r²SCAN on HSE06 geometries run on anatase (TiO2), Y substituting for Ti (Y_Ti), charge 0, spin 1/2, about C2v symmetry, nucleus: O with 2 Ti at 2.14 Å and 1 Y at 2.33 Å, with the most spin (remark: a lower, rearranged state exists; in a test radical the isotropic part was over 25% off the all-electron value) finished: isotropic ¹⁷O hyperfine coupling a = -98.1 MHz, axial ¹⁷O hyperfine coupling b (A∥ = a + 2b) = -124 MHz
transition-state theory on RPBE//r²SCAN+rVV10 run on Si(100)-(2×1):H with one H per dimer atom, etch step (*Si)2(*SiH)SiI + I2(g) → (*Si)(*SiH)SiI2 + *SiI (I2 breaking the Si-Si back bond), 1.18 nm² cell (remark: r2SCAN+rVV10 missed its lab check on barriers; a lower path may exist) finished: log10 of the rate of crossing the barrier in s⁻¹ (from the gas at 1 Torr, per free site, 25 °C) = -31.7, log10 of the rate of crossing the barrier in s⁻¹ (from the gas at 1 Torr, per free site, 250 °C) = -17.4, log10 of the rate of crossing the barrier in s⁻¹ (from the gas at 1 Torr, per free site, 600 °C) = -9.6
PBEsol run on Ir [Fm-3m], step along [001] on the (110) surface, unreconstructed, one layer high (remark: the same calculation in r2SCAN+rVV10 missed its lab check; not converged with the slab's thickness or the k-mesh) finished: step formation energy per length (extrapolated to an isolated step from terraces 4.1 to 14.9 Å wide) = 76.8 meV/Å
r2SCAN run on beta-Ga2O3, C–Zr complex (C_O–Zr_Ga), charge -1, on the Ga site with 6 O at 1.94 to 2.08 Å and the O site with 4 Ga at 1.87 to 2.08 Å (remark: such values missed their lab check) finished: initial-state O 1s binding-energy shift from the perfect crystal (mean over 2 atoms 3.2 Å from the defect's centre, the lower in value of 2 sorts there) = -0.54 eV, initial-state O 1s binding-energy shift from the perfect crystal (one atom 3.2 Å from the defect's centre, the higher in value of 2 sorts there) = -0.48 eV, initial-state O 1s binding-energy shift from the perfect crystal (mean over 2 atoms 3.8 Å from the defect's centre) = -0.55 eV, initial-state O 1s binding-energy shift from the perfect crystal (one atom 4.0 Å from the defect's centre) = -0.56 eV
PBEsol on HSE06 geometries run on monoclinic ZrO2 [P21/c], C on O's site next to Cl on O's site, charge 0, spin 1/2, on the O site with 4 Zr at a mean 2.21 Å and the O site with 3 Zr at a mean 2.09 Å, about C1 symmetry, nucleus: Zr with 6 O at 2.03 to 2.22 Å and 1 Cl at 2.44 Å, 4.71 Å from the atom with the most spin (remark: this charge is never the stable one; the isotropic part lacks core polarization) finished: axial ⁹¹Zr hyperfine coupling b (A∥ = a + 2b) = -2.83 MHz
LC-ωPBE-D3(BJ)/SMD//B3LYP-D4 run on the aqueous cleavage of the Si-N bond of Si(NH2)F2-NHSiH3 (a cluster model of silicon nitride) by F⁻ with NH4⁺, 3 further explicit waters, etchant at 1 mol/L, its parts already together, associative path (remark: this method missed its lab check) finished: Gibbs energy of the fourth transition state relative to the separated reactants (H transfer, 25 °C) = -26.5 kJ/mol, Gibbs energy of the fourth intermediate relative to the separated reactants (adduct, 25 °C) = -45.9 kJ/mol, Gibbs energy of the fifth transition state relative to the separated reactants (Si-N breaks, 25 °C) = -12.6 kJ/mol, Gibbs energy of the product complex relative to the separated reactants (25 °C) = -57.1 kJ/mol
r²SCAN molecular dynamics run on rearranged form of fluorinated wurtzite ZnO(10-10), with F, recoil ejection of F from the surface, kick along the outward normal to the F atom, which has 2 F-Zn bonds to the surface and is outermost, 1.34 nm² cell at 0 K (remark: not checked against measurements; from the kinematics of one elastic head-on hit from behind, so not a sputtering threshold) finished: minimum He ion energy to give the threshold recoil = 9.96 eV, minimum Ne ion energy to give the threshold recoil = 5.73 eV, minimum Ar ion energy to give the threshold recoil = 6.56 eV, minimum Kr ion energy to give the threshold recoil = 9.50 eV, minimum Xe ion energy to give the threshold recoil = 13.0 eV, minimum electron energy to give the threshold recoil = 47.4 keV
r²SCAN+rVV10 run on α-cristobalite SiO2(101) with 4.9 single silanols per nm², band of the O-H stretch of OH bonded to Hf (the highest in wavenumber of 3 such; one mode per cell) at the reacting site before the step Hf-O-H* + SiMe3(NMe2) → Hf-O-SiMe3* + HNMe2 (earlier: HfCl4 binds at O-H and loses Cl as HCl, then H2O replaces the grafted group's Cl with OH, releasing HCl (three times)), 1.6 nm² cell (remark: such values missed their lab check in r2SCAN+rVV10) finished: harmonic wavenumber = 3928 cm-1, anharmonic wavenumber (Morse estimate) = 3743 cm-1, harmonic wavenumber with D in place of H = 2864 cm-1
r²SCAN molecular dynamics run on bare Al(100) slab, one impact of a neutral 25 eV Ar atom, incident along the normal, on a line that passes 1.06 Å from Al at the top and 1.96 Å from Al at the top, slab at 0 K, depths below the host's highest atom, negative above it (remark: one trajectory, not a mean) finished: depth of the projectile (at 1.2 fs) = -3.72 Å, depth of the projectile (at 7.1 fs) = -3.07 Å, depth of the projectile (at 13 fs) = -2.42 Å, depth of the projectile (at 19.1 fs) = -1.77 Å, depth of the projectile (at 25.8 fs) = -1.13 Å, depth of the projectile (at 27.3 fs) = -1.01 Å
HSE06 run on 3C-SiC [F-43m], Zr_i diffusion, path: the lowest for long-range travel, charge +2 (remark: a change of spin could lower the barrier; not checked against measurements) finished: migration barrier = 1.75 eV
harmonic transition-state theory on r²SCAN+rVV10//rev-vdW-DF2 run on the reaction SiF* + H* → HF* + Si* on Si-terminated ZrSi2(021) (axes c < a < b) (remark: the same calculation in rev-vdW-DF2 missed its lab check on barriers) finished: log10 of the forward rate constant in s⁻¹ (200 °C, per site at unit coverages) = -13.5, log10 of the forward rate constant in s⁻¹ (300 °C, per site at unit coverages) = -8.9, log10 of the forward rate constant in s⁻¹ (400 °C, per site at unit coverages) = -5.6, log10 of the backward rate constant in s⁻¹ (300 °C, per site at unit coverages) = 6.4
harmonic transition-state theory on RPBE//rev-vdW-DF2 run on reaction Al(N(CH3)2)2(acac)* → Al(N(CH3)2)2* + acac* on Al-terminated NiAl(100), acac: acetylacetonate (remark: DFT didn't follow the whole path) finished: log10 of the forward rate constant in s⁻¹ (200 °C) = 4.6, log10 of the forward rate constant in s⁻¹ (300 °C) = 6.1, log10 of the forward rate constant in s⁻¹ (400 °C) = 7.2, log10 of the backward rate constant in s⁻¹ (300 °C, per site at unit coverages) = 5.6, log10 of the reaction probability per collision from the gas (300 °C) = -1.8